reaction MoCp(NO)* → Mo(NO)* + (Cp)* on Mo(110) | r2SCAN+rVV10//rev-vdW-DF2 (remark: the same calculation in rev-vdW-DF2 missed its lab check; the path may rise further; only an estimate, as no saddle converged) | forward barrier Ea,fwd, referenced to the adsorbed reactant 1.08 eV
reaction CO* → C* + O* on Mo/N-terminated β-Mo2N(001) | RPBE//rev-vdW-DF2 (remark: not checked against measurements) | ΔEr (each adsorbed species calculated separately) -0.82 eV
perovskite SrTiO3 with 1 Hf for Ti in 4 formula units, (111) film clamped to the lattice of SrRuO3, space group P1, pseudocubic axes a ≤ b ≤ c | DFT (PBEsol) (remark: not checked against measurements; for one orientation of the dopants; omits the quantum motion that keeps real SrTiO3 non-polar; includes local shifts around the defects) | mean Ti polar displacement along the a axis 0.030 Å | average Ti polar off-centering along b 0.030 Å | mean Ti polar displacement along the c axis 0.072 Å
the reaction 11/2 AlH3(N(CH3)3)(g) + TaCl5(g) → Al3Ta(s) + 5/2 AlHCl2(g) + 11/2 N(CH3)3(g) + 7 H2(g) | ωB97M(2) with measured sublimation enthalpies and rev-vdW-DF2's formation energy of the solid (remark: the same calculation in ωB97M-V missed its lab check) | change in enthalpy on reaction, ΔH, at 298 K -1.08 eV
gas-phase reaction RuO4 + SiH(OSiH3)3 → RuH(O)3(OSi(OSiH3)3), second reactant: a molecular model of a hydride; surface modeled: silica | ωB97X-D3(BJ) | S(TS) − S(separated reactants) at 298 K and 1 bar on the singlet spin surface -177.5 J/(mol K) | ΔZPVE from the separated reactants to the singlet TS 5.1 kJ mol⁻¹
amorphous ternary oxide containing indium and gallium in a mole ratio of 2 to 1, O atom (bonded to 1 In and 2 Ga; 2.25 Å from the defect) at interstitial H (charge +1; as a hydroxyl; nearest metals Ga at 2.4 Å, In at 2.7 Å, Ga at 2.8 Å, Ga at 3.0 Å and In at 3.2 Å) | DFT (r2SCAN) (remark: such values missed their lab check; a learned potential made the glass) | electric quadrupole coupling constant C_Q of the O-17 nucleus 6.18 MHz | asymmetry parameter η of the electric field gradient tensor 0.20
hydroxylated (-111) surface of monoclinic HfO2 with 2.3 terminal and 2.3 bridging OH groups per nm², C atom (bonded to 2 H, C and Al; C-C 1.54 Å, C-Al 1.98 Å) of intact adsorbed AlEt3, coverage 0.76 per nm² | HSE06 ΔSCF on r2SCAN+rVV10 geometries (remark: not checked against measurements; a bond of the surface opens) | C 1s CLS (ref. C bonded to 2 H, C and Al in AlEt3 gas) -1.35 eV
Ta(NH3)Br5* → Ta(NH3)Br4* + Br* on the N-terminated ε-TaN(10-11) surface | r2SCAN+rVV10//rev-vdW-DF2 (remark: the same calculation in rev-vdW-DF2 missed its lab check; the saddle is mainly another motion than the bond's breaking; the top lies below the separated reactants or products) | forward barrier Ea,fwd, referenced to the adsorbed reactant -0.02 eV
OH-terminated amorphous InGaZnO4 (6.9 OH/nm²), reaction O-H* + HfCl4 → O-HfCl3* + HCl (first ligand exchange), 1.16 nm² cell | rev-vdW-DF2//r2SCAN+rVV10 (remark: not checked against measurements; a more strongly bound state lies off this path; one patch of a glass that a learned potential made) | E_ads before reaction (negative = bound) -2.27 eV
clean α-Al2O3(0001) slab, surface O atom (bonded to H and 3 Al; donating an H bond to O; 0.1 Å below the adsorbate-free surface's top heavy atom) beside reacted acetic acid (split into C2H3O2 (on Al) and H (on O)), coverage 0.73 per nm² | r2SCAN+rVV10 (remark: other products may be lower) | bond length d(O-H) 1.03 Å | minimum bond distance r_min(O–Al) 1.83 Å | longest O–Al bond 2.01 Å | length of the hydrogen bond donated to oxygen, measured between H and the acceptor 1.52 Å
P_Sc substitution at the Σ5 (210)[001] STGB in Cu3Au-type Al3Sc, 0.89 solute atoms per nm² | DFT (PBEsol) (remark: not checked against measurements) | ΔE_seg, most stable site, referenced to the like site in bulk Al3Sc (negative for binding) -1.34 eV
isolated neutral Cl–Br atom pair, lowest electronic state found, relative to the separate atoms | scalar-relativistic Hartree-Fock (remark: not checked against measurements) | interaction energy at a separation of 1.8 Å 1.082 eV | interaction energy at a separation of 2 Å -0.549 eV
bare (0001) face of ruthenium, reaction Ru(EtCp)2 → C14H17Ru* + H* (by C-H scission; Ru(EtCp)2 = bis(ethylcyclopentadienyl)ruthenium) at a full inhibitor layer of CF3COOH (bound by CF3COOH → C2O2F3* + ½ H2; 6.3 per nm²), less one molecule per cell,, 1.57 nm² cell, gas at 10 Pa | transition-state theory on rev-vdW-DF2//r2SCAN+rVV10 (remark: not checked against measurements; the inhibitors move aside, over an unknown barrier; with estimated vibrations) | Arrhenius Ea of the reaction from the adsorbed state at 250 °C 1.94 eV | lg(k/s⁻¹) for the reaction starting from the adsorbed state, 250 °C -5.9 | log10 of the reverse rate constant in s⁻¹ at 250 °C 7.1 | log10 of the reactive sticking coefficient at 250 °C -17.1
tungsten monocarbide (P-6m2, no. 187), molybdenum-for-tungsten substitution | PBEsol on r2SCAN geometries (remark: not checked against measurements) | Mo impurity formation energy, referenced to bulk Mo and bulk W 0.04 eV
the gas-phase reaction GeCl4 + H2S → GeCl3(SH) + HCl | transition-state theory on PBE0-D3(BJ) (remark: not checked against measurements; the barrier from the reactants' complex may be much higher) | common logarithm of the pseudo-unimolecular rate constant in s⁻¹ at 200 °C with the co-reactant at 100 Pa -9.2 | common logarithm of the pseudo-unimolecular rate constant in s⁻¹ at 300 °C with the co-reactant at 100 Pa -7.1 | common logarithm of the pseudo-unimolecular rate constant in s⁻¹ at 400 °C with the co-reactant at 100 Pa -5.5
isolated neutral Xe–Pb atom pair, lowest electronic state found, head-on collision, by centre-of-mass energy | scalar-relativistic r2SCAN (remark: not checked against measurements) | distance of closest approach at 300 eV 1.062 Å | distance of closest approach at 1000 eV 0.793 Å | distance of closest approach at 3000 eV 0.580 Å
gas-phase ion-pair formation e⁻ + SiH2(nPr) → SiH(nPr)⁺ + H⁻ + e⁻ | B2GP-PLYP-D3(BJ)//ωB97X-D3(BJ) (remark: not checked against measurements) | thermodynamic threshold (T = 0 K) 10.13 eV
CO adsorbed on bare hexagonal La2O3(0001), coverage 0.83 per nm², intact | HSE06-D3//r2SCAN+rVV10 | Ead (negative values indicate attraction to the surface) -0.32 eV
bare GaN(10-10), surface N atom (bonded to 3 Ga, and to Hf of the adsorbate; 0.1 Å above the adsorbate-free surface's top heavy atom; one of 2 alike) beside the adsorbed product of the step HfCl4 → HfCl3* + Cl*, coverage 1.01 per nm² | r2SCAN+rVV10 (remark: the product may have lower forms) | minimum bond distance r_min(N–Ga) 1.96 Å | longest N–Ga bond 2.01 Å | N–Hf bond length to the adsorbate 2.12 Å
aqueous conversion of [Ce(HO2)(H2O)7]³⁺ (distorted capped square antiprismatic, singlet, ligand bound by 1 O and 1 OH, protonated at coordinated O) to [Ce(HO2)(H2O)6]³⁺ (square antiprismatic, singlet, ligand bound by 1 O and 1 OH, protonated at coordinated O), balanced by liquid water; ligand, in any protonation state: peroxide | LC-ωPBE-D3(BJ)/SMD//B3LYP-D4 with no outer waters (remark: not checked against measurements) | ΔG⦵ at 25 °C 0.9 kJ mol⁻¹
HCl adsorbed on Si(100)-(2×1) with one OH and one H per dimer, all OH on the same side of the row, coverage 0.85 per nm², intact | RPA@PBEsol//r2SCAN+rVV10 (remark: not checked against measurements) | Ead (negative values indicate attraction to the surface) -0.34 eV
trimethyl(pyrrolidino)silane adsorbed on bare RuO2(110), coverage 0.85 per nm², intact | r2SCAN+rVV10 (remark: the slab's magnetism is unchecked; the slab's magnetism is probably much exaggerated; at best metastable, as a reacted form is lower in r2SCAN+rVV10) | min. d(N–Ru), adsorbate N to surface Ru 2.48 Å | largest Δd(Si-N) on adsorption 0.104 Å | largest Δd(C-N) on adsorption 0.056 Å | largest Δd(C-H) on adsorption -0.025 Å
carbon dangling bond with three silicon back bonds near the interface between SiO2 and the polar surfaces of 4H-SiC, 0.8 Å into the 4H-SiC from interface 2, the C face, (000-1), of 4H-SiC against SiO2, total charge 0, reaction: among the atoms of C• + HCl, a step that breaks Cl-H and forms Si-Cl and O-H | HISS (remark: one path at one site in one model; a more direct path may be much lower; not checked against measurements) | energy of the transition state with respect to the neutral dangling bond plus free HCl 2.00 eV
SiHI3 adsorbed on the silicon-terminated (021) face of the C49 polymorph of TiSi2 (a axis shortest, b axis longest) | rev-vdW-DF2 (remark: this method missed its lab check on binding energies) | harmonic Gibbs free energy of adsorption at 10 Pa and 200 °C 0.67 eV | harmonic Gibbs free energy of adsorption at 10 Pa and 300 °C 0.93 eV | harmonic Gibbs free energy of adsorption at 10 Pa and 400 °C 1.19 eV
decomposition of adsorbed SiCl3N(C(CH3)(NCH(CH3)2))(CH(CH3)2) to adsorbed SiCl2N(C(CH3)(NCH(CH3)2))(CH(CH3)2) and an adsorbed chlorine atom on the Co/Si-terminated (100) surface of CoSi | harmonic transition-state theory on r2SCAN+rVV10//rev-vdW-DF2 (remark: the same calculation in rev-vdW-DF2 missed its lab check on barriers; the slab's lower magnetic state isn't used) | log10 kb (s⁻¹ per site, unit coverages) at 300 °C -7.0 | log10 of the probability of reaction per surface impingement from the gas at 300 °C -1.3
gaseous n-C4H10, name: butane | B2GP-PLYP-D3(BJ)//ωB97X-D3(BJ) | ionization energy (adiabatic) 10.15 eV
bare (110) face of tungsten, reaction Hf(NMe2)4 → C8H23HfN4* + H* (by C-H scission; Hf(NMe2)4 = tetrakis(dimethylamido)hafnium) at a full inhibitor layer of methanethiol (bound by MeSH → CH3S* + ½ H2; 8.1 per nm²), less one molecule per cell,, 1.48 nm² cell, gas at 10 Pa | transition-state theory on optB88-vdW//r2SCAN+rVV10 (remark: not checked against measurements; a product has no bond to the surface, and might desorb; an unconfirmed saddle; the reference layer relaxed to a lower form; with estimated vibrations) | log10(net TOF / s⁻¹) at 150 °C, without competing reactions -28.3 | log10(net TOF / s⁻¹) at 250 °C, without competing reactions -24.2 | log10(net TOF / s⁻¹) at 350 °C, without competing reactions -21.4
an α-In2Se3-type monolayer of Ga2Se3, at -4% biaxial strain, relaxed from a polar start, fourfold metal below and sixfold above | DFT-LDA (remark: not checked against measurements) | lattice constant a 3.586 Å | distance between the top and bottom atomic planes 6.41 Å | height of the middle anion above the metals' mean 0.356 Å | 2D polarization Pz (+z upward, normal to the layers) -11.25 pC/m | ΔV (vacuum above minus vacuum below) -1.270 V | mean in-plane 2D stress (positive if tensile) -6.44 N/m
amorphous Si3N4 with 4.3 NH2 and 4.3 NH per nm², O atom (in CH3O3S; bonded to S, and to Si of the surface) of reacted MeSO3H (split into CH3O3S (on Si) and H (on N)), coverage 0.86 per nm² | HSE06 ΔSCF on r2SCAN+rVV10 geometries (remark: its lab check passed, but had no case like this; one small patch, and a learned potential made the glass; the surface is metastable, as it has a lower form; other products may be lower) | EB(O 1s) (adsorbate-free surface E_vac = 0, calibrated to one experimental line) 537.39 eV
amorphous In-Ga-Zn oxide (In:Ga:Zn = 2:1:1), O atom (neighbours Zn at 2.00 Å (which has 3 O), In at 2.06 Å (5 O), In at 2.11 Å (5 O); 2.92 Å from the defect) at an O vacancy (charge 0; the missing O was bonded to 3 In and 1 Zn; nearest metals Zn at 1.8 Å, In at 1.9 Å, In at 2.1 Å, In at 2.2 Å and In at 3.6 Å) | r2SCAN ΔSCF (remark: not checked against measurements; a learned potential made the glass; includes a lasting rearrangement of the glass) | O 1s BE shift vs. mean O BE of the defect-free film -0.70 eV
4H-carborundum, iodine-for-carbon substitution, on the 2b site with 4 Si neighbours at a mean 1.88 Å | DD-RSH-CAM (remark: this charge state isn't settled) | dNN(I–Si) at q = 0 2.41 Å | Δr(I) from the lattice site, q = 0 0.07 Å | dNN(I–Si) at q = -1 2.40 Å | Δr(I) from the lattice site, q = -1 0.12 Å
ferroelectric lithium metatantalate, chlorine-for-oxygen substitution | DD-RSH-CAM | dNN(Cl–Li) at q = +1 2.19 Å | Δr(Cl) from the lattice site, q = +1 0.39 Å | dNN(Cl–Li) at q = 0 2.19 Å | Δr(Cl) from the lattice site, q = 0 0.41 Å